scheelite-type lutetium arsenate by r2SCANh -> calculated band gap 5.7 eV